DFT results

At the r²SCAN+U level, MnFe3Nb8O24 (P1) shows a spin splitting between the valence band edges of 1.23 eV and an opposite-spin conduction band edge above the CBM of 0.11 eV. According to r²SCAN, NpO2(IO3) (Pna21) has a spin splitting between the valence band edges of 1.48 eV and an opposite-spin conduction band edge above the CBM of 0.26 eV. According to r²SCAN, orthorhombic KGdF4 has a spin splitting between the valence band edges of 0.07 eV and an opposite-spin conduction band edge above the CBM of 1.76 eV. According to r²SCAN+U, Rb5Ti2F12 (P1) has a spin splitting between the valence band edges of 4.47 eV and an opposite-spin conduction band edge above the CBM of 0.00 eV.